r2SCAN+rVV10 run on NO2 adsorbed on α-cristobalite SiO2(101) with 4.9 single silanols per nm², coverage 0.61 per nm², intact (remark: this method missed its lab check) finished: adsorption energy (negative if bound) = -0.27 eV